Within optB88-vdW//rev-vdW-DF2, atomic O adsorbed on Ir(111) precovered with 2.5 Me-amd per nm² (1.61 nm² cell, Me-amd: N,N'-dimethylacetamidinate) (remark: the same calculation in rev-vdW-DF2 missed its lab check on clean surfaces) is found to have a ΔE<sub>form</sub> (ref. H<sub>2</sub>O(g) and H<sub>2</sub>(g)) of 0.35 eV. adsorbed cyclic C(CCH<sub>2</sub>)CCHCHCH on the CoSi<sub>2</sub>(110) surface exposing both Co and Si was studied in rev-vdW-DF2 (remark: this method missed its lab check), where its ΔE<sub>form</sub> (ref. CH<sub>4</sub>(g) and H<sub>2</sub>(g)) equals 7.42 eV. NiCl adsorbate on NiAl(100), Al-terminated was studied in optB88-vdW//rev-vdW-DF2 (remark: the same calculation in rev-vdW-DF2 missed its lab check), where its E<sub>form</sub> (ref. Ni(s), HCl(g), H<sub>2</sub>(g)) equals -2.34 eV. COOH adsorbate on Ni<sub>2</sub>Al<sub>3</sub>(10-11), Al-terminated was studied in rev-vdW-DF2 (remark: this method missed its lab check), where its ΔE<sub>f</sub> (vs. H<sub>2</sub>O(g), CH<sub>4</sub>(g), H<sub>2</sub>(g)) equals 0.50 eV. Within RPBE//rev-vdW-DF2, atomic H adsorbed on Si-terminated TaSi2(10-12) precovered with 7.9 Si per nm² (1.53 nm² cell) (remark: the same calculation in rev-vdW-DF2 missed its lab check on clean surfaces) is found to have a reaction energy of formation from gaseous H<sub>2</sub> of 0.02 eV and a change in E<sub>ads</sub> with respect to the pristine surface (positive = less strongly bound) of 0.24 eV. adsorbed CH<sub>2</sub> on Mo(110) with preadsorbed CH<sub>2</sub>CHCH<sub>2</sub> at 2.7 per nm² (supercell area of 1.12 nm²) was studied in rev-vdW-DF2 (remark: this method missed its lab check on clean surfaces), where its ΔE<sub>form</sub> (ref. CH<sub>4</sub>(g) and H<sub>2</sub>(g)) equals 0.18 eV and its change in E<sub>ads</sub> with respect to the pristine surface (positive = less strongly bound) equals -0.06 eV. Within RPBE//rev-vdW-DF2, H adatom on Ni-terminated δ-Ni<sub>2</sub>Si(100) (b < a < c setting) with 5.7 Cl nm⁻² preadsorbed (supercell area of 1.05 nm²) (remark: the same calculation in rev-vdW-DF2 missed its lab check on clean surfaces) is found to have a reaction energy of formation from gaseous H<sub>2</sub> of -0.15 eV and a change in E<sub>ads</sub> with respect to the pristine surface (positive = less strongly bound) of 0.03 eV. Within r²SCAN, interstitial C atom in the vicinity of the a-Al<sub>2</sub>O<sub>3</sub>/a-InGa<sub>3</sub>Zn<sub>2</sub>O<sub>8</sub> interface (0.8 Å into the amorphous InGa3Zn2O8 from interface 2, bonded to 1 Ga + 2 O at charge +2, bonded to 1 Ga + 1 In + 1 O at charge 0, Fermi level at the VBM of amorphous InGa3Zn2O8, against graphite) (remark: one site in one model; includes a wider rearrangement of the stack; not checked against measurements) is found to have a ΔE<sub>f</sub>, charge state +2 of -1.86 eV. the CH<sub>2</sub>CHCH/RhAl(110) adsorption system (Al/Rh-terminated, 4.0 Al(CH<sub>3</sub>)/nm² preadsorbed) (supercell area of 1.01 nm²) was studied in rev-vdW-DF2 (remark: this method missed its lab check on clean surfaces), where its ΔE<sub>form</sub> (ref. CH<sub>4</sub>(g) and H<sub>2</sub>(g)) equals 3.34 eV and its change in E<sub>ads</sub> with respect to the pristine surface (positive = less strongly bound) equals 0.12 eV. Within HSE06, an interstitial C defect in the near-interface region of a SiO<sub>2</sub>/4H-SiC(11-20) stack (0.7 Å into the 4H-SiC from interface 2, bonded to 1 C + 3 Si at charge +2, bonded to 1 C + 3 Si at charge -2, Fermi level at the VBM of 4H-SiC, against graphite) (remark: one site in one model; includes a wider rearrangement of the stack; the defect moves or rebonds away from this site; not checked against measurements) is found to have a ΔE<sub>f</sub>, charge state 0 of 1.52 eV. Within rev-vdW-DF2, SiH<sub>3</sub>_ad on the Si termination of tetragonal MoSi<sub>2</sub>(112) already bearing I adatoms at an areal density of 5.6 nm⁻² (supercell area of 1.24 nm²) (remark: this method missed its lab check on clean surfaces; the surface itself rearranges; the search may have missed a lower arrangement of the layer) is found to have a ΔE<sub>form</sub> (ref. SiH<sub>4</sub>(g) and H<sub>2</sub>(g)) of -0.11 eV and a change in E<sub>ads</sub> with respect to the pristine surface (positive = less strongly bound) of 0.67 eV. Within r²SCAN, a Si vacancy near the interface of nitrided SiO2 on Si(110) (in Si, 8.4 Å from interface 1, site coordinated by 4 Si, E<sub>F</sub> at the Si VBM, chemical potential referenced to Si) (remark: one site in one model; not checked against measurements) is found to have a ΔE<sub>f</sub>, charge state +2 of 4.22 eV, a ΔE<sub>f</sub>, charge state +1 of 3.99 eV, a ΔE<sub>f</sub>, charge state 0 of 3.98 eV, a ΔE<sub>f</sub>, charge state -1 of 4.48 eV and a ΔE<sub>f</sub>, charge state -2 of 5.14 eV. Within HSE06 (relaxed in HSE06), F_O in amorphous In-Ga-Zn-O (In:Ga:Zn = 5:1:6) (oxygen position formerly bound to gallium (1.87 Å) and zinc (2.02, 2.10, 2.14 Å), electron chemical potential at the CBM, atomic references ½F<sub>2</sub> and ½O<sub>2</sub>) (remark: a learned potential made the glass; not checked against measurements; one site in one model; may include the glass's own relaxation; includes a lasting rearrangement of the glass) is found to have a ΔE<sub>f</sub> (charge +1) of -1.54 eV. NH2 adsorbed on Rh(111) precovered with 2.5 Me-amd per nm² (1.57 nm² cell, Me-amd: N,N'-dimethylacetamidinate) was studied in optB88-vdW//rev-vdW-DF2 (remark: the same calculation in rev-vdW-DF2 missed its lab check on clean surfaces), where its ΔE<sub>form</sub> (ref. NH<sub>3</sub>(g) and H<sub>2</sub>(g)) equals -0.37 eV. Within RPBE//rev-vdW-DF2, atomic H adsorbed on Si-terminated MnP-type RhSi(011) (axes b < a < c) precovered with 12.6 Si per nm² (supercell area of 1.58 nm²) (remark: the same calculation in rev-vdW-DF2 missed its lab check on clean surfaces; the search may have missed a lower arrangement of the layer) is found to have a reaction energy of formation from gaseous H<sub>2</sub> of -0.29 eV and a change in E<sub>ads</sub> with respect to the pristine surface (positive = less strongly bound) of -0.07 eV. adsorbed SiH<sub>2</sub>CH<sub>3</sub> on CoSi(100) (mixed Co/Si termination, Co precoverage 20.5 nm⁻²) (supercell area of 1.17 nm²) was studied in rev-vdW-DF2 (remark: this method missed its lab check on clean surfaces; an adsorbed state may be short-lived), where its ΔE<sub>f</sub> (vs. CH<sub>4</sub>(g), SiH<sub>4</sub>(g), H<sub>2</sub>(g)) equals -2.00 eV and its change in E<sub>ads</sub> with respect to the pristine surface (positive = less strongly bound) equals -0.98 eV. a silicon vacancy (V_Si) in the vicinity of the Si(001)-Si<sub>4</sub>O<sub>5</sub>N<sub>2</sub> interface (1.0 Å into the Si from interface 1, at a site bonded to 1 O + 3 Si, Fermi level at the VBM of Si, against Si) was studied in HISS (remark: one site in one model; a nearby site is lower; a lower state of another sort isn't counted; not converged with the cell's size; not checked against measurements), where its ΔE<sub>f</sub>, charge state -2 equals 6.98 eV. Within r²SCAN, interstitial H close to the interface of Al<sub>2</sub>O<sub>3</sub> on the In-terminated (001) surface of InAs (0.1 Å into the amorphous Al2O3 from interface 2, the lower cation-terminated (001) face of InAs against Al2O3, bonded to 1 O at charge +1, bonded to 1 O at charge -1, Fermi level at the VBM of InAs, against H2 molecules) (remark: one site in one model; includes a wider rearrangement of the stack; the H stays a proton, with its electrons on the stack's own atoms; a charge may be bound only by the small cell; not checked against measurements) is found to have a ΔE<sub>f</sub>, charge state 0 of -0.76 eV. Within r²SCAN, nitrogen substituting for oxygen in amorphous gallium zinc oxide with Ga:Zn = 1:1 (on a threefold O site with Ga (1.85, 1.89 Å) and Zn (1.97 Å) neighbors in the defect-free host, Fermi energy at the conduction band edge, with respect to ½N<sub>2</sub> and ½O<sub>2</sub>) (remark: a learned potential made the glass; not checked against measurements, and a related check on crystals missed; one site in one model; includes a lasting rearrangement of the glass) is found to have a ΔE<sub>f</sub> (charge -1) of 3.27 eV. Within r²SCAN+rVV10//rev-vdW-DF2, CH<sub>2</sub>CH<sub>2</sub>OH adsorbed on the (0001) face of ruthenium with an existing adlayer of 2.5 acac/nm² (1.59 nm² cell, acac: acetylacetonate) (remark: the same calculation in rev-vdW-DF2 missed its lab check on clean surfaces) is found to have a ΔE<sub>f</sub> (vs. CH<sub>4</sub>(g), H<sub>2</sub>O(g), H<sub>2</sub>(g)) of 1.80 eV. Within HISS, interstitial O near the interface of amorphous Al2O3 on amorphous In3GaZn2O8 (1.4 Å into the amorphous Al2O3 from interface 2, bonded to 1 Al + 2 O at charge +2, bonded to 3 Al + 1 In at charge -2, Fermi level at the VBM of amorphous In3GaZn2O8, against O2 molecules) (remark: one site in one model; includes a wider rearrangement of the stack; not checked against measurements) is found to have a ΔE<sub>f</sub>, charge state -2 of 4.95 eV. Within HISS, interstitial C atom in the vicinity of the a-HfO<sub>2</sub>/a-InGaZn<sub>4</sub>O<sub>7</sub> interface (4.3 Å into the amorphous HfO2 from interface 1, bonded to 3 O at charge +4, bonded to 1 Hf + 2 O at charge +2, Fermi level at the VBM of amorphous InGaZn4O7, against graphite) (remark: one site in one model; includes a wider rearrangement of the stack; not converged with the cell's size; not checked against measurements) is found to have a ΔE<sub>f</sub>, charge state +4 of -11.52 eV and a ΔE<sub>f</sub>, charge state +3 of -6.87 eV. Within RPBE//rev-vdW-DF2, SiIOCH(CH3)2 adsorbed on Si/Ti-terminated Ti5Si3(0001) (remark: the same calculation in rev-vdW-DF2 missed its lab check; the program warned about an electronic state) is found to have a formation energy with respect to gaseous CH<sub>4</sub>, H<sub>2</sub>O, SiH<sub>4</sub>, HI and H<sub>2</sub> of 0.11 eV. interstitial O atom in the vicinity of the a-Al<sub>2</sub>O<sub>3</sub>/a-SiO<sub>2</sub> interface (in a-Al<sub>2</sub>O<sub>3</sub>, 2.0 Å from interface 1, bonded to 3 Al when q = +2 and to 4 Al when q = -2, E<sub>F</sub> − E<sub>VBM</sub>(a-Al<sub>2</sub>O<sub>3</sub>) = 0, O<sub>2</sub> molecular reference) was studied in HSE06 (remark: one site in one model; includes a wider rearrangement of the stack; the defect moves or rebonds away from this site; not converged with the cell's size; not checked against measurements), where its ΔE<sub>f</sub>, charge state +2 equals 0.02 eV, its ΔE<sub>f</sub>, charge state +1 equals -0.36 eV and its ΔE<sub>f</sub>, charge state 0 equals 0.88 eV. Within optB88-vdW//rev-vdW-DF2, atomic Ru adsorbed on Ru/Si-terminated CsCl-type RuSi(110) precovered with 4.1 F per nm² (supercell area of 0.97 nm²) (remark: the same calculation in rev-vdW-DF2 missed its lab check on clean surfaces; the surface itself rearranges) is found to have a formation energy relative to the Ru bulk phase of 1.46 eV and a change in E<sub>ads</sub> with respect to the pristine surface (positive = less strongly bound) of -0.31 eV. SiH<sub>3</sub>SiH<sub>2</sub> on CH<sub>3</sub>-covered, Si-terminated NbSi<sub>2</sub>(10-12) (CH<sub>3</sub> coverage 7.8 nm⁻²) (supercell area of 1.53 nm²) was studied in r²SCAN+rVV10//rev-vdW-DF2 (remark: the same calculation in rev-vdW-DF2 missed its lab check on clean surfaces; the surface itself rearranges; the layer rearranges into a higher form than its reference, and a lower one may exist; may include a further rebuilding of the surface), where its ΔE<sub>form</sub> (ref. SiH<sub>4</sub>(g) and H<sub>2</sub>(g)) equals -0.37 eV. Within HSE06, interstitial hydrogen close to the interface between HfO<sub>2</sub> and GaAs(110) (1.7 Å into the amorphous HfO2 from interface 2, the lower (110) face of GaAs against HfO2, bonded to 1 O at charge +1, bonded to 1 Ga + 1 Hf at charge -1, Fermi level at the VBM of GaAs, against H2 molecules) (remark: one site in one model; not checked against measurements) is found to have a ΔE<sub>f</sub>, charge state +1 of -0.58 eV. Within RPBE//rev-vdW-DF2, Zr(CH2)(CH3)Cp2 adsorbed on Al-terminated D023-ZrAl3(110) (remark: the same calculation in rev-vdW-DF2 missed its lab check) is found to have an E<sub>form</sub> (ref. Zr(s), CH<sub>4</sub>(g), H<sub>2</sub>(g)) of 12.53 eV. Within r²SCAN, near-interface V_P, fully strained (pseudomorphic) In<sub>0.5</sub>Ga<sub>0.5</sub>P on GaAs(001) (0.7 Å into the In0.5Ga0.5P from interface 1, at a site bonded to 3 Ga + 1 In, Fermi level at the VBM of GaAs, against black P) (remark: one site in one model; not checked against measurements) is found to have a ΔE<sub>f</sub>, charge state +3 of 3.76 eV, a ΔE<sub>f</sub>, charge state +2 of 3.39 eV, a ΔE<sub>f</sub>, charge state +1 of 2.72 eV and a ΔE<sub>f</sub>, charge state 0 of 3.08 eV. O_i in amorphous InGaZnO<sub>4</sub> with a low mass density of 5.53 g/cm³ (at a site where it rests at charge 0 as a peroxide ion, with O bonded to Zn at 2.00 Å, In at 2.16 Å, and O bonded to Zn at 2.06 Å, Zn at 2.11 Å, In at 2.28 Å, Fermi level at the conduction band minimum, against ½O2) was studied in HISS (remark: a learned potential made the glass; not checked against measurements, and a related check on crystals missed; one site in one model; includes a lasting rearrangement of the glass), where its ΔE<sub>f</sub> (charge -2) equals -1.86 eV. a CH<sub>3</sub>CH(CH<sub>2</sub>)NC(CH<sub>3</sub>)NCH(CH<sub>3</sub>)CH<sub>3</sub> surface species on NiSi(010) with Ni and Si in the outermost layer (axis lengths b < a < c) was studied in rev-vdW-DF2 (remark: this method missed its lab check), where its ΔE<sub>f</sub> (vs. CH<sub>4</sub>(g), NH<sub>3</sub>(g), H<sub>2</sub>(g)) equals 4.41 eV. Within r²SCAN+rVV10//rev-vdW-DF2, atomically adsorbed hydrogen on Cl-covered NiSi<sub>2</sub>(111) (Si-terminated, initial Cl coverage 8.7 per nm²) (supercell area of 1.15 nm²) (remark: the same calculation in rev-vdW-DF2 missed its lab check on clean surfaces; the surface itself rearranges) is found to have a reaction energy of formation from gaseous H<sub>2</sub> of -0.14 eV and a change in E<sub>ads</sub> with respect to the pristine surface (positive = less strongly bound) of 0.28 eV.